Crystal & Functional & Remark & Result \\
\hline
glassy SnGaOx (Sn:Ga = 80:20) & r2SCAN+rVV10 & a learned potential made the glass & density 6.394 g/cc; modulus of elasticity in tension 125 GPa; average number of nearest neighbors per cation 5.77; avg. bond length 2.045 Å; formation energy per atom -1.78 eV atom⁻¹ \\
glassy Zr0.57Al0.43Ox & r2SCAN+rVV10 & a learned potential made the glass & density 4.590 g/cc; modulus of elasticity in tension 139 GPa; average number of nearest neighbors per cation 5.62; avg. bond length 2.011 Å; formation energy per atom -3.47 eV atom⁻¹ \\
glassy Zr0.54La0.46Ox & r2SCAN with HSE06's shift & a learned potential made the glass & computed optical band gap (Tauc) 5.28 eV; refractive index at 633 nm 2.113 \\
amorphous Pb49Te51 oxide & r2SCAN with HSE06's shift & a learned potential made the glass & computed optical band gap (Tauc) 3.45 eV; refractive index at 633 nm 2.187 \\
glassy Sn0.61Ga0.27Ge0.12Ox & r2SCAN+rVV10 & a learned potential made the glass & density 6.150 g/cc; modulus of elasticity in tension 131 GPa; average number of nearest neighbors per cation 5.47; avg. bond length 2.007 Å; formation energy per atom -1.80 eV atom⁻¹ \\
amorphous Ge36Si27Se37 & r2SCAN with HSE06's shift & a learned potential made the glass & refractive index at 1550 nm 3.440 \\
glassy In0.56Mg0.26Si0.18Ox & r2SCAN+rVV10 & a learned potential made the glass & density 5.216 g/cc; modulus of elasticity in tension 101 GPa; average number of nearest neighbors per cation 5.11; avg. bond length 2.050 Å; formation energy per atom -2.28 eV atom⁻¹ \\
glassy Si0.48La0.21Y0.18Al0.13Ox & r2SCAN+rVV10 & a learned potential made the glass & density 3.978 g/cc; modulus of elasticity in tension 83.8 GPa; average number of nearest neighbors per cation 5.22; avg. bond length 2.075 Å; formation energy per atom -3.37 eV atom⁻¹ \\
glassy In0.63Mg0.26Sn0.11Ox & r2SCAN & a learned potential made the glass & low-frequency dielectric constant 14.4 \\
glassy Y0.52Ta0.48Ox & r2SCAN with HSE06's shift & a learned potential made the glass & computed optical band gap (Tauc) 4.89 eV; refractive index at 633 nm 2.076 \\
glassy Ge–As–Se (40 at.% Ge, 24 at.% As and 36 at.% Se) & r2SCAN+rVV10 & a learned potential made the glass & density 4.738 g/cc; modulus of elasticity in tension 33.4 GPa; mean coordination number ⟨r⟩ 3.03; avg. bond length 2.455 Å; formation energy per atom -0.0557 eV atom⁻¹ \\
glassy Ag–As–Se (20 at.% Ag, 33 at.% As and 47 at.% Se) & r2SCAN with HSE06's shift & a learned potential made the glass; this method failed a lab check: Tauc gap, between like materials & computed optical band gap (Tauc) 0.908 eV \\
glassy NbTiOx (Nb:Ti = 87:13) & r2SCAN with HSE06's shift & a learned potential made the glass & computed optical band gap (Tauc) 4.07 eV \\
glassy Hf0.57Sr0.43Ox & r2SCAN+rVV10 & a learned potential made the glass & density 7.114 g/cc; modulus of elasticity in tension 96.9 GPa; average number of nearest neighbors per cation 6.23; avg. bond length 2.305 Å; formation energy per atom -3.56 eV atom⁻¹ \\
glassy tin zinc oxide (Sn0.58Zn0.42O1.58) & r2SCAN+rVV10 & a learned potential made the glass & density 6.371 g/cc; modulus of elasticity in tension 121 GPa; average number of nearest neighbors per cation 5.24; avg. bond length 2.041 Å; formation energy per atom -1.70 eV atom⁻¹ \\
amorphous Ti40Hf30Ta30 oxide & r2SCAN with HSE06's shift & a learned potential made the glass & computed optical band gap (Tauc) 4.28 eV; refractive index at 633 nm 2.171 \\
amorphous Ge40Sb14Si6Te30.8Se9.2 & HSE06 & a learned potential made the glass & computed electronic band gap ignoring tail states 1.31 eV \\
glassy Ni–Ti–N (80 at.% Ni, 6 at.% Ti and 14 at.% N) & r2SCAN & a learned potential made the glass & density 8.106 g/cc; mean coordination number ⟨r⟩ 11.2; avg. bond length 2.452 Å; formation energy per atom 0.0110 eV atom⁻¹ \\
glassy Al0.69Li0.24Si0.07Ox & r2SCAN & a learned potential made the glass & low-frequency dielectric constant 7.70 \\
glassy As–Se–S (13 at.% As, 58 at.% Se and 29 at.% S) & r2SCAN & a learned potential made the glass & low-frequency dielectric constant 7.26 \\
glassy Ta0.69Zn0.16Ti0.15Ox & r2SCAN+rVV10 & a learned potential made the glass & density 7.050 g/cc; modulus of elasticity in tension 103 GPa; average number of nearest neighbors per cation 5.51; avg. bond length 1.966 Å; formation energy per atom -2.93 eV atom⁻¹ \\
amorphous Ge35Te44Se21 & r2SCAN & a learned potential made the glass & low-frequency dielectric constant 19.7 \\
glassy Ge–As–Se (20 at.% Ge, 8 at.% As and 72 at.% Se) & r2SCAN with HSE06's shift & a learned potential made the glass; this method failed a lab check: Tauc gap, between like materials & computed optical band gap (Tauc) 1.73 eV \\
amorphous Ga30Ge25Se33Te12 & r2SCAN with HSE06's shift & a learned potential made the glass & refractive index at 1550 nm 3.439 \\